Calculated properties

At the LDA level, Fe7 Mn1 (space group Fm-3m, no. 225) shows a density of states within about 0.2 eV of the Fermi energy of 1.648 states/eV per atom, a maximum atom-resolved spin moment of 0.000 μ_B and a near-E$_{F}$ spin polarization of -24.63 %. At the r²SCAN level, Lu1 P1 Pt1 (space group P-6m2, no. 187) shows a density of states within about 0.2 eV of the Fermi energy of 0.327 states/eV per atom and a ⟨v$_{F}$⟩ of 6.392 10⁵ m/s.